Crystal; Symmetry; Method; Cell volume per atom [Å³ per atom]
tetragonal gold zinc hafnium sulfide (Au2ZnHfS4); I-42m, tetragonal; DFT-PBEsol; 21.7